Crystal & Symmetry & Case & Theory & Result \\
\hline
Al₃Ga₂InP₆ & #157 & - & PET-MAD-S 1.6 (machine-learned potential) & volume 21 Å³ per atom \\
CaGeSi & #160 & - & GGA-PBE & elastic constant C13 23.35 GPa; elastic constant C33 118.5 GPa; elastic constant C44 40.11 GPa; Poisson's ratio (Hill average) 0.196; longitudinal speed of sound in a polycrystal 5.815 km/s; transverse speed of sound in a polycrystal 3.576 km/s \\
Au₂CuSc₃Si₃ & #38 & - & vdW-DF2 & density of states within about 0.4 eV of the Fermi level 0.289 states/eV per atom; energy of mixing from ScCuSi and ScAuSi in the P31m structure -2.919 meV/atom \\
wurtzite ZnSe & #186 & neutral missing Se atom, 36-atom host supercell & GGA-PBE & mean outward shift of the defect site's first shell of neighbours -0.248 Å; largest shift of a host atom 0.618 Å \\
PtSTe & #156 & - & RPBE & density of states within about 0.2 eV of the Fermi level 0.259 states/eV per atom; mean Fermi velocity 4.387 10⁵ m/s \\
Bi2MnFeO6 & R3 & - & GGA-PBEsol & formation energy -1.4 eV per atom \\
C & - & N substitutional in a sheet, 1 out of 32 & RPBE & work function 3.6 eV \\
Sn₃Au₃CuAg & #6 & neutral missing Au atom (site 2 of 3), 32-atom host supercell & GGA-PBEsol & density of states within about 0.4 eV of the Fermi level 0.443 states/eV per atom \\